{"compound": "Ta substituting for Ni at the coincidence interface of NiAl(110) with bcc Ta(110)", "system": "one solute atom per 0.70 nm², with Ta strained 0.1% and 0.1% to fit a 2:3 surface-cell match at 0° rotation", "method": "RPBE", "remark": "not checked against measurements; an idealized interface, with no sites tried inside the Ta", "segregation energy at the most stable site, relative to a substitutional site in bulk NiAl (negative = favorable segregation) [eV]": -1.04}
{"compound": "Al-site Ru at the commensurate NiAl(110)/3C-SiC(111) heterointerface, Si-terminated on the SiC side", "system": "substitutional solute on the Al sublattice at 0.7 Å from the interfacial plane, 1.16 nm² per solute, 10:14 supercell matching, rotation 10.9°, in-plane strain in SiC of 1.4% and -0.6%", "method": "r²SCAN", "remark": "not checked against measurements; an idealized interface, with no sites tried inside the SiC", "segregation energy relative to a substitutional site in bulk NiAl (negative = favorable segregation) [eV]": -0.82}
{"compound": "Ru substituting for Al at the coincidence interface of NiAl(110) with N-terminated wurtzite AlN(000-1)", "system": "substituting for Al 3.0 Å from the interface plane, one solute atom per 0.93 nm², matched at 8:11 surface cells, rotated by 12.4°, AlN strained by 3.7% and -2.7%", "method": "r²SCAN", "remark": "not checked against measurements; an idealized interface, with no sites tried inside the AlN", "segregation energy relative to a substitutional site in bulk NiAl (negative = favorable segregation) [eV]": -0.34}
{"compound": "P_Al at the Σ5 (210)[001] STGB of CsCl-type NiAl", "system": "solute coverage of one atom per 0.73 nm²", "method": "GGA-PBEsol", "remark": "not checked against measurements", "segregation energy at the most stable site, relative to a substitutional site in bulk NiAl (negative = favorable segregation) [eV]": -0.91}